Simulation summary

formula, method, remark, result
(21-34) twin grain boundary in WC-structure TaN, DFT-r2SCAN, not checked against measurements; a lower structure may exist, work of separation relative to the crystal's relaxed free surfaces 3.51 J m⁻²
Σ9 (221)[1-10] symmetric tilt grain boundary in rock-salt TaC, DFT-r2SCAN, not checked against measurements, work of separation relative to the crystal's relaxed free surfaces 4.95 J m⁻²; work of separation of the perfect crystal along the grain boundary planes 7.34 J m⁻²
Σ31 (7-32)[11-2] symmetric tilt grain boundary in diamond-cubic Si, DFT-r2SCAN, not checked against measurements; may depend on the cell's size, work of separation relative to the crystal's relaxed free surfaces 2.43 J m⁻²
Σ9 (221)[1-10] symmetric tilt grain boundary in diamond-cubic C, DFT-r2SCAN, not checked against measurements, work of separation relative to the crystal's relaxed free surfaces 7.85 J m⁻²; work of separation of the perfect crystal along the grain boundary planes 9.15 J m⁻²
Σ3 (771)/(113)[1-10] asymmetric tilt grain boundary in fcc Au, DFT-r2SCAN, not checked against measurements, work of separation relative to the crystal's relaxed free surfaces 1.96 J m⁻²; work of separation of the perfect crystal along the grain boundary planes 2.14 J m⁻²
Σ53 (6-41)[11-2] symmetric tilt grain boundary in fcc Al, DFT-r2SCAN, not checked against measurements, work of separation relative to the crystal's relaxed free surfaces 1.64 J m⁻²; work of separation of the perfect crystal along the grain boundary planes 2.26 J m⁻²
(-122) twin boundary of monoclinic HfO2, DFT-r2SCAN, not checked against measurements, work of separation relative to the crystal's relaxed free surfaces 2.52 J m⁻²; work of separation of the perfect crystal along the grain boundary planes 3.56 J m⁻²
the Σ3 (44-5)/(-2-27)[1-10] asymmetric tilt grain boundary in bcc W, DFT-r2SCAN, not checked against measurements, work of separation relative to the crystal's relaxed free surfaces 6.69 J m⁻²; work of separation of the perfect crystal along the grain boundary planes 7.92 J m⁻²
Σ5 (110)/(7-10)[001] asymmetric tilt grain boundary in rock-salt TiN, DFT-r2SCAN, not checked against measurements; may depend on the cell's size, work of separation relative to the crystal's relaxed free surfaces 2.67 J m⁻²